Simulation summary

Crystal, Space group, System, Method, Remark, Result
Sn2Si7C, P1, +1.2% biaxial strain in the (001) plane, r2SCAN, -, strain energy per atom 3.126 meV atom⁻¹; mean in-plane stress σ_∥ (positive = tensile) 2.096 GPa
SnPtS2Se2, -, "sheet, +2% uniaxial strain in its plane, at right angles to a shortest lattice vector, other dimensions held", LDA, doubtful, electron affinity (EA) 4.83 eV